wolfram (Im-3m), step edge parallel to [01-1] (vicinal tilt toward (111)) between (211) terraces, 13-fold coordinated W atom (neighbors within 3.28 Å) on the stepped (433) surface with 6.4 Å wide terraces and unreconstructed single-layer steps | GGA-PBEsol | outward displacement from the bulk position normal to the vicinal surface 0.12 Å | average relative bond-length change Δd/d_bulk -0.6 % | ε_d − E_F (occupied states only) -2.80 eV